DFT results

ionizing collision of an electron with a free MoH(CO)2 molecule producing Mo(CO)2 + H⁺ + 2e
functional: PBE0-D3(BJ)//ωB97X-D3(BJ)
remark: not checked against measurements; a ground state's spin is unsure
minimum energy thermochemically required for the reaction at 0 K: 16.34 eV

amorphous In-Zn oxide (In:Zn = 1:5), O atom (bonded to 4 Zn; 2.92 Å from the defect) at an O vacancy holding one H (charge -1; as H on metal; the missing O was bonded to 4 Zn; nearest metals Zn at 1.8 Å, Zn at 1.9 Å, Zn at 2.2 Å, Zn at 2.8 Å and Zn at 3.4 Å)
functional: HSE06 on r2SCAN geometries
remark: such values missed their lab check; a learned potential made the glass; it may ionize in a larger cell; metals trap two of the electrons, and in HSE06 such forms are almost never as stable as charge +1
NQCC C_Q for ¹⁷O: -2.54 MHz